Calculated properties

[GGA-PBE] O12SeW3 (Pmm2): calculated direct gap Eg,dir = 0.899 eV
[r2SCAN meta-GGA] GeSi3O8 (C2/m), -0.5% biaxial strain in the (100) plane: calculated direct gap Eg,dir = 4.431 eV
[GW (G₀W₀@PBE)] InGa3Te4 (P3m1): calculated direct gap Eg,dir = 1.155 eV
[HSE06@PBE] Cd4S3Se (P-43m), +1% [110] uniaxial strain: calculated direct gap Eg,dir = 1.657 eV
[HSE06@PBE] InGa2P3 (I-4m2): calculated direct gap Eg,dir = 1.949 eV
[HSE06@PBE] AsGa6P5 (P-4m2), +0.5% [100] uniaxial strain: calculated direct gap Eg,dir = 2.130 eV
[r2SCAN meta-GGA] Ge4PbSe3Te2 (R3m): calculated direct gap Eg,dir = 0.786 eV
[DFT-LDA] Sc6GaN7 (R-3m), on the lattice of Sc6InN7 (remark: doubtful: the gap is so narrow that the bands may be crossed or inverted): calculated direct gap Eg,dir = 1.034 eV
[HSE06@PBE] W2MoO9 (tungsten molybdenum oxide) (Cmmm): calculated direct gap Eg,dir = 2.583 eV
[PBEsol0] CuPt-ordered As2GaIn (R3m), +2% isotropic strain within the (0001) plane: calculated direct gap Eg,dir = 0.972 eV; vs experimental value: Ga0.5In0.5As (alloy, F-43m): band gap 0.72 eV (polycrystal, 300 K, direct, n = 5e16 to 2.5e18 cm-3, photoconductivity)
[PBE+D3(BJ)] BrPSi (Ima2): calculated direct gap Eg,dir = 1.271 eV
[HSE06 hybrid DFT] potassium cadmium fluoride (KCdF3) (Pm-3m), with the lattice vectors of KZnF3: calculated direct gap Eg,dir = 8.812 eV